Computed values

| Crystal | Space group | System | Functional | Plasma energy of the free electrons [eV] |
|---|---|---|---|---|
| K3Au4Zn5 | P-3m1 | wavelength: 633, thickness: 10 | r2SCAN+rVV10, from the optical spectrum | 5.08 |